DFT results

formula & symmetry & case & functional & remark & result \\
\hline
CaPtAl & P6̄2m & - & r2SCAN & - & D(E) averaged from about 0.2 eV below to about 0.2 eV above E_F 0.409 states/eV per atom \\
LaTlSSe(112̄0) surface & R3m & 4.3 Å film & HSE06 & - & ionisation energy 5.36 eV \\
Ti5Pt5Ge3Si2 & R3m & Au substituting for Pt (site 2 of 5), 20% Au & r2SCAN & - & unit cell dimension a 4.194 Å; lattice constant c 51.70 Å; average nearest-neighbor distance at the 8-coordinate dopant site 2.610 Å; lattice volume change on a per-atom basis 1.495 % \\
BaFe2Si2 & I4/mmm & - & PBEsol+DMFT & - & maximum long-time d-shell magnetic moment in the paramagnetic phase 0.405 μ_B; max. instantaneous d moment 1.717 μ_B; quasiparticle mass renormalization 1.529 \\
FeMnCo₂Ni₈ & P3̄1m & - & MEAM (force field) & - & average volume per atom 11.2 Å3/atom \\
TaRh₃ & P6₃/mmc & - & HSE06 & - & D(E) averaged from about 0.4 eV below to about 0.4 eV above E_F 0.384 states/eV per atom \\
K₂NiO₂ & - & slab model of the (110) surface, about 11 Å thick, with Fe for the outermost Ni & r2SCAN & - & ionisation energy 3.46 eV \\
W₂V₂S₇Se & Cm & neutral W monovacancy (next to 5 S and 1 Se), 24-atom cell & r2SCAN & - & D(E) averaged from about 0.4 eV below to about 0.4 eV above E_F 0.292 states/eV per atom; spin polarization near the Fermi level -31.10 %; net spin magnetization integrated over the cell 3.888 μ_B; largest local spin magnetic moment μ_spin 0.961 μ_B \\
Fe₅Co₃Pt₈ & Pm & neutral Co-on-Fe antisite (site 4 of 5), 32-atom cell & SOGGA11 & - & D(E) averaged from about 0.4 eV below to about 0.4 eV above E_F 0.999 states/eV per atom; spin polarization near the Fermi level -45.13 %; net spin magnetization integrated over the cell 44.47 μ_B; largest local spin magnetic moment μ_spin 2.958 μ_B \\
Ga2AlP2Sb & Imm2 & (010) surface, 12.0 Å film & PET-MAD-S 1.6 (machine-learned potential) & - & surface energy 0.85 J m-2 \\
CrPt₂Al₄ & C2/m & - & PBEsol & - & unit cell dimension a 7.338 Å; unit-cell edge length b 4.238 Å; lattice constant c 7.233 Å \\
In₄GaPAs₄(010) surface & Cm & 4.2 Å film & HLE16 & - & electron affinity χ 4.26 eV \\
Mo₃Zn₂N(001) surface & P4₁32 & 10.1 Å film & TM & doubtful: it includes the strain energy of another functional's geometry & surface energy 2.91 J m-2 \\
Sc₂SbS & R3m & neutral S monovacancy, 28-atom cell, from the pure elements & HSE06 & doubtful: it includes the strain energy of another functional's geometry & energy of formation 4.68 eV \\
CoPd₂CuO & P4/mmm & - & PBEsol & - & magnetic moment 0.31 μ_B/atom \\
TaMoSe₃Te & Cm & two-dimensional structure, 1 layer & MS-B86bl & - & ionisation energy 5.14 eV \\
alpha-TiCu₄ & - & - & PET-OMAD-S (machine-learned potential) & - & C44 86.11 GPa; Poisson's ratio (Voigt–Reuss–Hill average) 0.328; polycrystalline longitudinal sound velocity 5.100 km/s; polycrystalline transverse sound velocity 2.580 km/s; Debye temperature from elastic constants 374.6 K \\
In₄AlGa₃S₆Se₂ & - & two-dimensional structure & r2SCAN & - & alloy formation energy referenced to the corresponding In₂Ga₂S₃Se and In₂Al₂S₃Se sheets -3.125 meV per atom \\
Pb₇SSe₄Te₂ & I4mm & neutral Pb monovacancy (site 3 of 7), 28-atom cell & r2SCAN & - & maximum atomic displacement in the host lattice 0.975 Å \\
Ag₂RhCl₆ & R3̄ & neutral O interstitial defect, 36-atom cell & PBEsol & - & D(E) averaged from about 0.4 eV below to about 0.4 eV above E_F 0.698 states/eV per atom \\
TlCdInBr₆(112̄0) surface & P312 & 7.0 Å film & LDA & doubtful: it includes the strain energy of another functional's geometry & surface energy 0.19 J m-2 \\
MoPd5 & Cmmm & (010) surface, 11.6 Å film & MEAM (force field) & - & surface energy 1.56 J m-2 \\
MnFeAl2 & Cmcm & (110) surface, 12.2 Å film & r2SCAN & doubtful & magnetic moment 1.05 μ_B/atom \\
Hf₂NbVN₄(010) surface & Cm & 4.7 Å film & optPBE-vdW & doubtful: it includes the strain energy of another functional's geometry & surface energy 2.73 J m-2 \\
V4Se3S & Pm & - & r2SCAN & - & D(E) averaged from about 0.4 eV below to about 0.4 eV above E_F 0.783 states/eV per atom; formation energy referenced to the Pnma phases of VS and VSe 15.53 meV per atom \\
Ru3CuAl2 & P-3m1 & (10-10) surface, 10.9 Å film & rev-vdW-DF2 & - & vacuum work function 4.88 eV \\
MgY₂Ni₉ & C2/m & La atom occupying an Y lattice site, 1 in 6 & HSE06 & doubtful & substitutional energy -0.26 eV \\
InGaAlSb₃(110) surface & Amm2 & 8.2 Å film & PBEsol & - & nearest-neighbor distance averaged over all atoms 2.749 Å; distance between the top and bottom atomic planes of the slab 8.277 Å; minimum distance between any two atoms 2.628 Å \\
Mg₃YZn₃(0001) surface & P6₃/m & 11.4 Å film & r²SCAN+D3(BJ)-ATM & - & vacuum work function 3.82 eV \\
Cs₃TaS₂Se₂ & Fmm2 & - & MS0 & doubtful & orientationally averaged effective hole mass (harmonic average) 2.221 m_e \\
Nb₂NiSi₂ & Immm & - & PBEsol & - & D(E) averaged from about 0.4 eV below to about 0.4 eV above E_F 0.350 states/eV per atom \\
Co₄Ni(110) surface & I4/m & 3.9 Å film & MEAM (force field) & - & surface energy 2.03 J m-2 \\